Simulation summary

## AuCu2GaTe4 [Amm2]
r²SCAN results
remark: doubtful
relative energy E_rel (reference: I-42m ordering): -8.391 meV/atom

## Pt4Ti2HfSb4 [C2]
PBEsol results
remark: doubtful: it relaxed to a cell whose proportions differ from the given one's by over 8%
relative energy E_rel (reference: I-42m ordering): -3.082 meV/atom

## MgBeZn2Se4 [C2]
MACE-MPA-0 (machine-learned potential) results
relative energy E_rel (reference: I-42m ordering): 5.176 meV/atom

## Cu2BeSiSe4 [Amm2]
SevenNet-0 (machine-learned potential) results
relative energy E_rel (reference: I-42m ordering): 23.91 meV/atom

## Hg3MgSe4 [Amm2]
HSE06 results
remark: doubtful: it includes the strain energy of another functional's geometry
relative energy E_rel (reference: I-42m ordering): 1.240 meV/atom

## Cu2CdGeS4 [Aem2]
SCAN0 results
remark: doubtful: it includes the strain energy of another functional's geometry
relative energy E_rel (reference: I-42m ordering): 27.93 meV/atom

## NiCoRu2Sr4Si4 [P1]
HSE06 results
remark: doubtful: it includes the strain energy of another functional's geometry
relative energy E_rel (reference: I-42m ordering): 7.047 meV/atom

## In4PAsSb2 [Ama2]
SCAN results
remark: doubtful: it includes the strain energy of another functional's geometry
relative energy E_rel (reference: I-42m ordering): -0.067 meV/atom

## CdCu2GeTe4 [P1]
optB86b-vdW results
remark: doubtful: it includes the strain energy of another functional's geometry
relative energy E_rel (reference: I-42m ordering): 45.84 meV/atom

## AlCuAu2Te4 [P1]
MS-B86bl results
remark: doubtful: it includes the strain energy of another functional's geometry
relative energy E_rel (reference: I-42m ordering): 4.074 meV/atom

## ZnCu2SiTe4 [Ama2]
HSE06 results
remark: doubtful: it includes the strain energy of another functional's geometry
relative energy E_rel (reference: I-42m ordering): 4.782 meV/atom

## SnIn2ZnSb4 [Amm2]
HSEsol results
remark: doubtful: it includes the strain energy of another functional's geometry
relative energy E_rel (reference: I-42m ordering): 9.851 meV/atom

## ZnCu2GeTe4 [C2]
MACE-MPA-0 (machine-learned potential) results
relative energy E_rel (reference: I-42m ordering): 1.499 meV/atom

## Cu3SbTe4 [Pmm2], atomic ordering with Amm2 symmetry
PET-OMat-S (machine-learned potential) results
relative energy E_rel (reference: I-42m ordering): 39.80 meV/atom

## AlZn2CuTe4 [C2]
PBEsol results
relative energy E_rel (reference: I-42m ordering): 1.200 meV/atom

## Na2InGaTe4 [Pmm2]
r²SCAN results
relative energy E_rel (reference: I-42m ordering): 4.752 meV/atom

## Al2CuAgSe4 [Pmm2]
r2SCAN+D4 results
relative energy E_rel (reference: I-42m ordering): -1.259 meV/atom

## GaCu2AgTe4 [Amm2]
HSE06 results
remark: doubtful: it includes the strain energy of another functional's geometry
relative energy E_rel (reference: I-42m ordering): -3.536 meV/atom

## Cd3MgTe4 [Amm2]
r2SCAN+D4 results
remark: doubtful: it includes the strain energy of another functional's geometry
relative energy E_rel (reference: I-42m ordering): 0.004 meV/atom

## Zn2HgMgTe4 [C2]
LDA results
remark: doubtful: it includes the strain energy of another functional's geometry
relative energy E_rel (reference: I-42m ordering): -7.921 meV/atom

## Hg2SeTe [P-4m2]
HSE06 results
remark: doubtful: it includes the strain energy of another functional's geometry
relative energy E_rel (reference: I-42m ordering): 3.620 meV/atom

## Al2NaLiSe4 [Amm2]
PBEsol results
relative energy E_rel (reference: I-42m ordering): 7.128 meV/atom

## Li2MgSiS4 [C2]
HSE06 results
remark: doubtful: it includes the strain energy of another functional's geometry
relative energy E_rel (reference: I-42m ordering): -11.45 meV/atom

## SnCdCu2Te4 [I-4]
rev-vdW-DF2 results
remark: doubtful: it includes the strain energy of another functional's geometry
relative energy E_rel (reference: I-42m ordering): 1.228 meV/atom

## SnCd2GeAs4 [C2]
PET-OMat-S (machine-learned potential) results
relative energy E_rel (reference: I-42m ordering): -27.50 meV/atom

## Ga2MgTe4 [C2]
HSE12 results
remark: doubtful: it includes the strain energy of another functional's geometry
relative energy E_rel (reference: I-42m ordering): -25.55 meV/atom

## Cu2CdSnS4 (CCdTS) [C2]
TPSSh results
remark: doubtful: it includes the strain energy of another functional's geometry
relative energy E_rel (reference: I-42m ordering): 5.221 meV/atom

## Cu2ZnGeSe4 (CZGSe) [C2]
HSE06 results
remark: doubtful: it includes the strain energy of another functional's geometry
relative energy E_rel (reference: I-42m ordering): -5.582 meV/atom

## AlInCu2Se4 [Ama2]
r2SCAN0 results
remark: doubtful: it includes the strain energy of another functional's geometry
relative energy E_rel (reference: I-42m ordering): 38.62 meV/atom

## SnAg2BeTe4 [P1]
r2SCAN-L results
remark: doubtful: it includes the strain energy of another functional's geometry
relative energy E_rel (reference: I-42m ordering): 10.40 meV/atom

## Bi4Mg2CaSrCs4 [C2]
sX-LDA results
remark: doubtful: it includes the strain energy of another functional's geometry
relative energy E_rel (reference: I-42m ordering): -8.738 meV/atom

## Mg2AuInS4 [Pmm2]
PBE0 results
remark: doubtful: it includes the strain energy of another functional's geometry
relative energy E_rel (reference: I-42m ordering): 47.33 meV/atom